Crystal & Symmetry & Case & Method & Remark & Result \\
\hline
amorphous In-Ga-Zn-O (In:Ga:Zn = 1:1:2) & - & Zn atom (bonded to 3 O; to 4 O without the defect; 1.72 Å from the defect) (the lower in coupling of 2 such) at an O vacancy (charge 0; the missing O was bonded to 1 Ga and 3 Zn; nearest metals Ga at 1.4 Å, Zn at 1.7 Å, Zn at 1.7 Å, Zn at 2.3 Å and Zn at 3.3 Å) & HSE06 on r2SCAN geometries & such values missed their lab check; a learned potential made the glass & nuclear quadrupole coupling constant C_Q of ⁶⁷Zn 9.9 MHz \\
amorphous Ga-Zn oxide (Ga:Zn = 2:1) & - & O atom (bonded to 3 Ga; 3.48 Å from the defect) at an O vacancy (charge 0; the missing O was bonded to 3 Ga; nearest metals Ga at 1.4 Å, Ga at 1.9 Å, Ga at 2.7 Å, Zn at 3.2 Å and Ga at 3.5 Å) & r²SCAN & such values missed their lab check; a learned potential made the glass; the sign means little, as η is near 1 & NQCC C_Q for ¹⁷O 5.17 MHz; EFG asymmetry parameter η 0.90 \\
amorphous InGaZnO4 with 6.9 OH per nm² & - & band of the In-O stretch of OH bonded to Ga and In (mixed with the bend of OH bonded to Ga and In; one mode per cell) at the reacting site before the step O-H* + O-AlCl2* → (O)2AlCl* + HCl (earlier: AlCl3 monomer binds at O-H and loses Cl as HCl), 1.2 nm² cell & r2SCAN+rVV10 & such values missed their lab check in r2SCAN+rVV10; one small patch, and a learned potential made the glass; other bonds also changed, which the equation doesn't show; less sure, as it couples to atoms that were held & harmonic normal-mode frequency 456 cm⁻¹ \\
shorted capacitor of wurtzite Al0.67Sc0.33N (0001) on Al(111) and under Ru(0001) & - & 8 cation planes thick, ordered alloy with zigzag chains of the rarer cation, fcc Al and hcp Ru strained to fit the film, abrupt single-domain model, at the bottom electrode & PBEsol on r2SCAN+rVV10 geometries & the same calculation in r2SCAN+rVV10 missed its lab check; an electrode reconstructed; includes any change in the interface's bonding & ferroelectric modulation of the electron barrier height (polarisation away from minus towards the electrode) 0.10 eV \\
hydrogen interstitial defect in amorphous In-Ga-Zn oxide of metal composition In:Ga:Zn = 5:1:3 & - & Δμ = 0 relative to ½H$_2$, E$_F$ = CBM, sample 5 with 168 atoms & r²SCAN & a learned potential made the glass; the activation energy is too high, to judge by measurements & combined formation (lowest) and long-range migration energy, E$_f$ + E$_b$, in the +1 charge state -0.21 eV \\
wurtzite GaN & - & v$_{\mathrm{N}}$-Li$_{\mathrm{Ga}}$ complex, charge 0, spin 1/2, about Cs symmetry, nucleus: Ga with 3 N at 1.90 to 1.91 Å, with the most spin, mean of 2 alike & PBEsol on HSE06 geometries & this charge is never the stable one & C$_Q$(⁶⁹Ga) 71.1 MHz; site spin magnetisation (Voronoi-cell integration) 0.182 electrons \\
reaction HCl* → Cl* + H* on Ru/Si-terminated CsCl-type RuSi(110) precovered with 3.1 Cl per nm² & - & surface cell area 0.97 nm² & harmonic transition-state theory on rev-vdW-DF2 & this method missed its lab check on clean surfaces' barriers & log10 of the reverse reaction rate per site in s⁻¹ at unit coverages and 300 °C 4.7 \\
cristobalite-like GeSe$_2$ & I$\bar{4}$2d, tetragonal & point defect Sc$_{\mathrm{Ge}}$ & r2SCAN+rVV10 & - & d$_{min}$(Sc–Se), q = +1 2.57 Å; Sc displacement from the ideal lattice site, charge state +1 1.83 Å; d$_{min}$(Sc–Se), q = -1 2.57 Å; Sc displacement from the ideal lattice site, charge state -1 0.01 Å \\
Ni(C$_{10}$H$_{12}$N$_2$O$_8$)(OH)³⁻ (aq) & - & octahedral, triplet, ligand bound by 2 amine N and 3 carboxyl O; ligand, in any protonation state: ethylenediaminetetraacetate & ωB97M-V/SMD//B3LYP-D4 with no outer waters & - & q$_{IAO}$(Ni) 1.33 e; intrinsic atomic orbital charge on the ethylenediaminetetraacetate ligand -3.49 e; IAO charge on the hydroxide ligand -0.83 e; max q$_{IAO}$(H) 0.351 e; N$_α$ − N$_β$ on Ni 1.74 \\
α-cristobalite SiO$_2$(101) with a single-silanol density of 4.9 nm⁻² & - & band of the bend of OH bonded to Si (mixed with the Si-O stretch of OH bonded to Si; motion of the slab's own bonds; the lower in wavenumber of 2 such; one mode per cell) at the reacting site before the step O-SiMe3* + WF6 → O-WF5* + SiMe3F (earlier: SiMe3(NMe2) binds at O-H and loses NMe2 as HNMe2), cell area 1.6 nm² & r2SCAN+rVV10 & not checked against measurements & I$_{IR}$ per cell (E ⊥ surface) 0.8 km/mol \\
fluorinated α-phase Al$_2$O$_3$(0001) with 15.3 F per square nanometre & - & ligand transfer F* + AlH(CH3)2 → H* + AlF(CH3)2, which hands H to a top Al atom (originally bonded to 3 O and 3 F), 1.37 nm² surface cell & transition-state theory on r2SCAN+rVV10 & this method missed its lab check on barriers; a lower path may exist & log10 of the reaction rate per free site (s⁻¹) from the gas at 1 Torr and 150 °C -15.5; log10 of the reaction rate per free site (s⁻¹) from the gas at 1 Torr and 250 °C -12.4; log10 of the reaction rate per free site (s⁻¹) from the gas at 1 Torr and 350 °C -10.3; base-10 logarithm of the forward rate constant in s⁻¹ at 150 °C, with the adsorbed state as the initial state -7.6; base-10 logarithm of the forward rate constant in s⁻¹ at 250 °C, with the adsorbed state as the initial state -3.8; base-10 logarithm of the forward rate constant in s⁻¹ at 350 °C, with the adsorbed state as the initial state -1.2 \\
In$_2$O$_3$ with an amorphous structure & - & O atom (bonded to 4 In at 2.12 to 2.23 Å) (the higher in coupling of 2 such), defect-free, melt-quenched sample 7 & r²SCAN & such values missed their lab check; a learned potential made the glass & NQCC C_Q for ¹⁷O 2.22 MHz; EFG asymmetry parameter η 0.62 \\
alpha-Ge & - & point defect Mn$_{\mathrm{i}}$, at the measured lattice, charge +2, spin 5/2, about Td symmetry, nucleus: Mn with 10 Ge at 2.57 to 2.88 Å, part of the defect and with the most spin & PBEsol on HSE06 geometries & not checked against measurements & manganese-55 quadrupolar coupling constant 0.00 MHz \\
ordered AlSb$_{0.75}$As$_{0.25}$ & P$\bar{4}$3m, cubic & point defect Pd$_{\mathrm{Al}}$, alloy with an ordered atomic arrangement & r2SCAN+rVV10 & - & Q$_{Bader}$(Pd), q = +1 -0.30 e; Q$_{Bader}$(Pd), q = 0 -0.30 e; Q$_{Bader}$(Pd), q = -2 -0.38 e \\
surface reaction of adsorbed Si$_2$H$_6$ with adsorbed F, giving adsorbed SiH$_3$SiH$_2$ and HF, on Si-terminated tetragonal MoSi$_2$(112) carrying 14.5 pre-adsorbed F per nm² & - & surface cell area 1.24 nm² & harmonic transition-state theory on rev-vdW-DF2 & this method missed its lab check on clean surfaces' barriers; the surface itself rearranges; an adsorbed state may be short-lived; the layer rearranges into a higher form than its reference, and a lower one may exist; the layer has a lower arrangement that the search missed; the barrier may be too high, as the path starts above the reactants' lowest state; may include a further rebuilding of the surface & log10 of the reverse reaction rate per site in s⁻¹ at unit coverages and 300 °C 0.5 \\
amorphous In-Ga-Zn-O (In:Ga:Zn = 1:4:1) & - & Ga atom (bonded to 5 O; 3.82 Å from the defect) at an O vacancy holding one H (charge +1; as H on metal; the missing O was bonded to 1 In and 3 Ga; nearest metals Ga at 1.9 Å, Ga at 2.1 Å, Ga at 2.5 Å, In at 2.5 Å and Ga at 3.2 Å) & r²SCAN & such values missed their lab check; a learned potential made the glass & ⁷¹Ga quadrupolar coupling constant C_Q 28.1 MHz; EFG asymmetry parameter η 0.28 \\
rhombohedral LaAlO$_3$ & R$\bar{3}$c, rhombohedral & F$_{\mathrm{O}}$-Ca$_{\mathrm{La}}$ complex, lowest-energy configuration for each charge state & HSEsol & rough, as the host's stress is far from linear; the supercell may bias an open shell's anisotropy; depends on the cell's size; not checked against measurements & lowest eigenvalue of the elastic dipole tensor in charge state +1, with the Fermi level at the VBM (positive for lattice expansion) -14.3 eV; second-largest principal value of the elastic dipole tensor P$_{ij}$ at q = +1 with the Fermi level at the valence band edge (positive sign for expansion) -4.2 eV; highest elastic dipole principal value for the defect with charge +1, Fermi level at the top of the valence band (expansion positive) 15.3 eV \\
the reaction 7 Al(CH3CH(CH2)CH3)3(g) + 2 Ni(CH2CHCH2)2(g) → Ni2Al3(s) + 4 Al(CH3CH(CH2)CH3)2(CH2CHCH2)(g) + 13 CH3C(CH2)CH3(g) + 13/2 H2(g) & - & - & ωB97M(2) with measured sublimation enthalpies and rev-vdW-DF2's formation energy of the solid & the same calculation in ωB97M-V missed its lab check & reaction enthalpy at 298 K 6.66 eV \\
BAs (F-43m) with Te on 1.56% of the As sites (5.7×10²⁰ cm⁻³) & - & periodic array of neutral dopants, at the undoped r2SCAN lattice, no spin-orbit coupling & LAK on r2SCAN geometries & the same calculation in HSE06 missed its lab check & Fermi level position with respect to the valence band edge (E$_F$ − E$_v$) 1.863 eV; electron effective mass from the plasma frequency 0.340 m_e; unscreened plasma energy ħω_p 1.52 eV \\
hydroxylated m-HfO$_2$($\bar{1}$11) (2.3 terminal OH and 2.3 μ-OH per nm²) & - & band of the antisymmetric C-H stretch of CH3 bonded to In (4 modes per cell) at the reacting site after the step O-H* + InMe3 → O-InMe2* + CH4, cell area 1.3 nm² & r2SCAN+rVV10 & noisy force constants; the product may have lower forms & interatomic force constant along the bond axis, from the Cartesian Hessian 30.7 eV/Å² \\
CH3CH(CH3)NCCH2 adsorbed on Al/Cu-terminated η2-CuAl(001) (axes b < c < a) & - & - & rev-vdW-DF2 & - & ΔE$_{ZPE}$ upon adsorption 0.06 eV; net adsorbate charge (Bader partitioning of the electron density) -1.59 e; ΔWF on adsorption, 1.23 nm² per adsorbate -0.30 eV; maximum harmonic vibrational wavenumber of the adsorbate 3038 cm⁻¹ \\
Pt(CH2CHCH2)2(g) + 6 (CH3)2NNH2(g) → Pt(s) + 6 CH3NCH2(g) + 6 HCN(g) + 11 H2(g) & - & - & RPBE//rev-vdW-DF2 & this method missed its lab check, putting depositions too far uphill & reaction energy from total electronic energies 7.86 eV; Δ$_r$G at 200 °C, p$_i$ = 1 bar for every gas -6.11 eV; Δ$_r$G at 300 °C, p$_i$ = 1 bar for every gas -8.39 eV; Δ$_r$G at 400 °C, p$_i$ = 1 bar for every gas -10.70 eV \\
clean Cu(111) + 9.1 H/nm² & - & recoil ejection of H from the surface, 0.66 nm² slab at 0 K, outermost H with 3 bonds to substrate Cu, launched at 2.72 eV along the outward normal, single run & r2SCAN molecular dynamics & - & outward normal displacement of H at t = 2.44 fs 0.54 Å; outward normal displacement of H at t = 5.41 fs 1.06 Å; outward normal displacement of H at t = 9.9 fs 1.58 Å; outward normal displacement of H at t = 15.67 fs 2.01 Å \\
otherwise clean AlN(10$\bar{1}$0) surface & - & reaction H2(g) + Cl* → H* + HCl(g) (exchange with a surface group; the molecule's H atom bonds to the surface group's Cl atom, and the rest of the molecule stays on the surface) at a surface Al atom, H adsorbed on a neighbouring N atom, 1.23 nm² slab cell & HSE06-D3(BJ)//r2SCAN+rVV10 & not checked against measurements; no saddle was found & activation barrier from the adsorbed state 2.79 eV \\